We ran rMS-RPBEl on the neutral Vac_Al defect in tetragonal ZrAuAl₂ in #123 (supercell size: 32 atoms) and found that its DOS within ~0.4 eV of E_F is 0.439 states/eV per atom.
When a neutral Se vacancy (site 2 of 2) in MgSc5Se6 in C2/m (36-atom cell) is calculated with r²SCAN, the DOS within ~0.4 eV of E_F is 0.561 states/eV per atom.
When trigonal Hf₂TiSe₃Te₃ in #156 is calculated with HSE06+D3(BJ) (remark: doubtful), the DOS within ~0.4 eV of E_F is 0.155 states/eV per atom.
When rhombohedral Os₅Ru₄As₆ in #146 is calculated with r2SCAN+SOC, the DOS within ~0.4 eV of E_F is 0.683 states/eV per atom.
When monoclinic ordered NbW₀.₅Mo₀.₅S₄ in #6 is calculated with optB88-vdW, the DOS within ~0.4 eV of E_F is 0.500 states/eV per atom.
When the neutral Vac_Zr defect in cubic ordered Hf₀.₂₅Zr₀.₇₅P in #221 (supercell size: 32 atoms) is calculated with r²SCAN, the DOS within ~0.4 eV of E_F is 0.420 states/eV per atom.
When the neutral Oᵢ defect in tetragonal Ag₂CuSnS₄ in #82 (supercell size: 32 atoms) is calculated with HSE12, the DOS within ~0.4 eV of E_F is 0.391 states/eV per atom.
When the Hf_Pu defect in C15 PuIr₂ (substitution level 1/8) is calculated with optPBE-vdW, the DOS within ~0.4 eV of E_F is 1.991 states/eV per atom, the spin polarization ratio near the Fermi energy is 67.60 %, the total spin moment m_s of the cell is 33.74 μB and the largest local magnetic moment (spin contribution) is 4.979 μB.
When orthorhombic NbCuSn in #62 is calculated with r²SCAN, the DOS within ~0.4 eV of E_F is 0.285 states/eV per atom.
When Zr substituting for Ti in TiCu2Al4 in R3m (1 in 4) is calculated with PBEsol, the DOS within ~0.4 eV of E_F is 0.503 states/eV per atom.
When the neutral Va_V defect in cubic NbVW₂ in #216 (supercell size: 32 atoms) is calculated with LAK, the DOS within ~0.4 eV of E_F is 0.803 states/eV per atom.
We ran r2SCAN+SOC on cubic CuSn₂ in #225 (remark: doubtful) and found that its DOS within ~0.4 eV of E_F is 0.488 states/eV per atom.
When the neutral Si_Pt defect in orthorhombic EuPt₂Si₂ in #69 (supercell size: 30 atoms) is calculated with PBEsol (remark: doubtful: the average over energy may be far from the value at the Fermi level itself, and can even change the other way), the DOS within ~0.4 eV of E_F is 1.427 states/eV per atom.
We ran HSE06 on monoclinic Ti₃Ta₃Si₄ in #5 and found that its DOS within ~0.4 eV of E_F is 0.265 states/eV per atom.
When Ag substituting for Cu in Hf6PdCu in C2/m (1 in 4) is calculated with BEEF-vdW, the DOS within ~0.4 eV of E_F is 0.889 states/eV per atom.
We ran HISS on Zr2Ti5NiSi8 in Pm and found that its DOS within ~0.4 eV of E_F is 0.351 states/eV per atom.
When monoclinic Pt₄Pd₃Ni in #12 is calculated with r²SCAN, the DOS within ~0.4 eV of E_F is 1.206 states/eV per atom, the spin polarization ratio near the Fermi energy is -21.01 % and the largest local magnetic moment (spin contribution) is 1.172 μB.
We ran HSE06 on monoclinic Al₂GaPN₂ in #5 and found that its DOS within ~0.4 eV of E_F is 0.099 states/eV per atom.
When the Lu_Sc defect in rock-salt scandium monoselenide (substitution level 1/16) is calculated with r2SCAN+SOC, the DOS within ~0.4 eV of E_F is 0.623 states/eV per atom.
When the neutral Pt_Cm defect in cubic CmPt₂ in #227 (supercell size: 24 atoms) is calculated with LDA, the DOS within ~0.4 eV of E_F is 0.586 states/eV per atom, the spin polarization ratio near the Fermi energy is -3.10 %, the total spin moment m_s of the cell is 48.08 μB and the largest local magnetic moment (spin contribution) is 6.640 μB.
When tetragonal LaIr₂Ge in #141 is calculated with MS1, the DOS within ~0.4 eV of E_F is 0.415 states/eV per atom.
When the neutral Nb_Al defect in rhombohedral Nb₂Cr₃Al in #166 (supercell size: 24 atoms) is calculated with r2SCAN-L, the DOS within ~0.4 eV of E_F is 0.718 states/eV per atom.
When the neutral As_Bi defect in orthorhombic SrBiAs in #63 (supercell size: 30 atoms) is calculated with rVV10 (remark: doubtful: the cells may differ in a second way, such as a distortion that only some of them made, so their differences needn't come from the stated change), the DOS within ~0.4 eV of E_F is 0.372 states/eV per atom.
When Y5Ge3 in P63/mcm is calculated with r2SCAN+D3(BJ)-ATM, the DOS within ~0.4 eV of E_F is 0.520 states/eV per atom.